MgBeGe2As4 (I-4), temperature: 900, bands: hse06, carriers: electrons, doping: 19 | strained cells' levels (r2SCAN, without spin-orbit coupling) | CBM deformation potential E_def: 2.3 eV
Sr(N3)2 (011) surface (Fddd) | r2SCAN | surface energy: 0.2 J m-2
NbPd7 (22-1) surface (C2/m) | r2SCAN | surface energy: 1.6 J m-2
K2CeAg2S4 (C2/m) | AMSET (on HSE06's bands) | electron mobility (μ_e) in the PD: 0.9 cm²/(V s) | mobility μ_p of holes in the photodiode material: 7.4 cm²/(V s)